We ran LDA on AlNb<sub>2</sub>CN<sub>2</sub> (No. 107) and found that its D(E) averaged from about 0.2 eV below to about 0.2 eV above E<sub>F</sub> is 0.277 states/eV per atom.
We ran PET-MAD-S 1.6 (machine-learned potential) on PNbSe4 (Cmmm) and found that its ΔH<sub>f</sub> is -0.23 eV/atom.